Q: What does LDA give for rhombohedral InTi3O6 [R3] (remark: doubtful: it includes the strain energy of another functional's geometry)?
A: The energy of mixing from Ti2O3 and In2O3 in the R-3c structure is 116.6 meV/atom.

Q: What does PBEsol+D3(BJ) give for the (100) facet of tetragonal CuBaSbF [P4/nmm] (6.8-Å-thick slab)?
A: The density of states within about 0.2 eV of the Fermi level is 0.599 states/eV per atom.